At the DFT-HSE06 level, a F-on-O substitution adjacent to a F-on-O substitution in magnesium oxide (MgO) [#225] (charge +1, spin 1/2, about D2h symmetry, nucleus: Mg with 5 O at 2.04 to 2.10 Å and 1 F at 2.19 Å, 3.09 Å from the atom with the most spin, mean of 4 alike) (remark: this charge is never the stable one) shows an e²qQ/h for ²⁵Mg of 5.24 MHz, a quadrupole asymmetry parameter of 0.07, a Voronoi spin population of the atom of 0.020 electrons, a s-orbital spin population in the atom's PAW sphere of 0.004 electrons and a p-projected spin magnetization within the atom's PAW sphere of 0.001 electrons.